Computed values

Calculations on Ag2InGa2 [C2/m] with r2SCAN yield an average Ag Bader charge of -0.32 e, an average In Bader charge of 0.41 e and an average Ga Bader charge of 0.12 e.

With r2SCAN, we obtain for MgPdAl [Pbcm] a formation energy per atom of -0.63 eV atom⁻¹.